r²SCAN run on BaMg5Cu2 (Immm) finished: CIELAB lightness L* = 88, a* = -1, CIE 1976 b* coordinate = 4, CIELAB chroma C* = 5
r²SCAN+U run on Ce1 Cl1 Mo1 O4 (Pc) finished: μ_0M_s = 0.11 T